| Compound | System | Functional | Remark | Stable charge across the gap of Si0.5Ge0.5 [e] |
|---|---|---|---|---|
| Si dangling bond (backed by one Ge, one O and one Si) with B in place of the Si near the interface of SiO2 on Si0.5Ge0.5(001) strained to Si | distance from interface 2 into the Si0.5Ge0.5: 0.7 Å | HSE | one site in one model; shallow levels aren't counted | 0.00 |